{"formula": "ordered YAgSe₁.₅S₀.₅", "sg": "Cm", "case": "at 4 GPa", "xc": "GGA-PBEsol", "volume [A^3/atom]": 22.4}
{"formula": "Ba₂La₄S₅O₃", "sg": "Cm", "xc": "r²SCAN", "volume [A^3/atom]": 27.4}
{"formula": "Ge2SnSi5", "sg": "Cm", "xc": "MACE-MPA-0 (machine-learned potential)", "volume [A^3/atom]": 24.0}
{"formula": "ordered AlP₀.₅As₀.₂₅Sb₀.₂₅", "sg": "R3m", "case": "+3% biaxial strain in the (0001) plane", "xc": "r2SCAN+D3(BJ)", "volume [A^3/atom]": 23.9}
{"formula": "ordered Mg₀.₂Cd₀.₈S₀.₄Se₀.₆", "sg": "Imm2", "xc": "r²SCAN", "volume [A^3/atom]": 26.9}
{"formula": "In3SbP3As", "sg": "Amm2", "xc": "HISS+SOC", "volume [A^3/atom]": 25.4}
{"formula": "Hf₃ZrTi₂Au₃Cu₃", "sg": "Cmm2", "case": "+2.4% uniaxial strain along [001]", "xc": "HISS", "volume [A^3/atom]": 17.5}
{"formula": "NbWGe₂Si₂", "sg": "P4mm", "xc": "PET-OMAD-S (machine-learned potential)", "volume [A^3/atom]": 14.6}